Simulation summary

CoNi4PdPt2 (space group Pmmm, No. 47) | LDA | formation energy -0.04 eV/atom